compound, method, result
PtAs2(110) [Pa-3] on top of LiAlGe(110) [F-43m], r2SCAN+rVV10 with HSE06 band edges, conduction offset (film less substrate) 0.08 eV
SnS2/HfS2 heterobilayer, r2SCAN+rVV10 with HSE06 band edges, electron barrier from the lower sheet into the upper -0.054 eV